First-principles data

pristine (100) surface of TiN, reaction MoF6 → MoF5* + F* at a full inhibitor layer of pyridine (bound by pyridine → C5H4N* + ½ H2; 4.5 per nm²), 1.78 nm² supercell
functional: rev-vdW-DF2//r²SCAN+rVV10
remark: not checked against measurements
reaction energy (from the separated reactants to the adsorbed products): -1.51 eV

CH2CC* + O* → CHCC* + OH* on Rh(211)
functional: RPBE//rev-vdW-DF2
remark: not checked against measurements
reaction energy (each species adsorbed separately): 0.24 eV